Calculated properties

LDA gives LaY₄Au (P4/mmm) a density of states within about 0.2 eV of the Fermi level of 1.478 states/eV per atom.